{"compound": "non-crystalline Se-Ge (16 at.% Ge, balance Se)", "method": "r2SCAN with HSE06's shift", "remark": "a learned potential made the glass; this method failed a lab check: Tauc gap, between like materials", "theoretical optical band gap (Tauc) [eV]": 1.64}
{"compound": "non-crystalline (Zr0.75Ti0.25)O2", "method": "r2SCAN with HSE06's shift", "remark": "a learned potential made the glass", "theoretical optical band gap (Tauc) [eV]": 4.31, "n at 633 nm": 2.247}
{"compound": "amorphous Ge40As10Te50", "method": "r2SCAN with HSE06's shift", "remark": "a learned potential made the glass; this method failed a lab check: Tauc gap, between like materials", "theoretical optical band gap (Tauc) [eV]": 0.359}
{"compound": "non-crystalline hafnium niobium yttrium oxide (Hf0.59Nb0.29Y0.12O2.085)", "method": "r2SCAN with HSE06's shift", "remark": "a learned potential made the glass", "theoretical optical band gap (Tauc) [eV]": 4.43, "n at 633 nm": 2.131}